Calculated properties

When Cl substituting for N (4-fold site) in SrHf2N3 (space group C2/m) (1 in 15) is calculated with r²SCAN, the a-axis length is 5.750 angstrom, the b is 11.17 angstrom, the unit-cell edge length c is 3.608 angstrom, the ⟨d$_{NN}$⟩ (dopant site, 4-fold coordination) is 2.567 angstrom and the change in average atomic volume is 2.855 %.

We ran BEEF-vdW on a (11-20) slab of ordered Nb$_{2}$BSn$_{0.5}$Ge$_{0.5}$ (space group P-6m2) (8.2 Å film) and found that its workfunction is 4.2 eV.

We ran PBEsol+DMFT on the (100) surface of WTiSiGe3 (space group C2) (6.3 Å film) and found that its largest screened d-shell local moment in the paramagnetic phase is 0.146 Bohr magnetons, its largest equal-time local magnetic moment of any d shell is 1.640 Bohr magnetons and its quasiparticle mass enhancement is 1.058.

We ran HSE06 on cubic perovskite KUO$_{3}$ and found that its theoretical band gap is 3.4 eV.

When a (110) slab of Nb$_{5}$Te$_{4}$ (space group I4/m) (14.5 Å film) is calculated with HSE06, the theoretical band gap is 0.0 eV.

We ran rev-vdW-DF2 on HfTa$_{4}$Nb$_{5}$ (space group P4/mmm) (remark: doubtful: it includes the strain energy of another functional's geometry) and found that its ΔH$_{f}$ is 0.0 eV/atom.

We ran PBEsol on V$_{5}$Cr$_{4}$ (space group I4/mmm) and found that its bulk modulus K is 232 GPa.

We ran r2SCAN+D3(BJ) on the (010) surface of InAl4P2As3 (space group Cm) (4.0 Å film) and found that its theoretical E$_{g}$ (direct) is 2.494 eV.

We ran r2SCAN+D3(BJ) on a 2D sheet of YSiTe$_{3}$ (space group P-31m) (1 layer) and found that its theoretical band gap is 1.3 eV.

When Ta$_{3}$V$_{3}$FeIr (space group R3) is calculated with BEEF-vdW, the theoretical band gap is 0.0 eV.

We ran HISS on ordered In$_{0.75}$Ga$_{0.25}$P$_{0.5}$As$_{0.5}$ (space group R3m) and found that its theoretical largest energy gap near the Fermi level is 1.102 eV and its theoretical E$_{LUMO}$ − E$_{HOMO}$ is 1.102 eV.

When a film with its surfaces parallel to the (110) planes of MgIr$_{8}$ (about 12 Å thick ({100} on the underlying cubic axes), with Co for the outermost Ir) is calculated with PBEsol, the workfunction is 4.5 eV.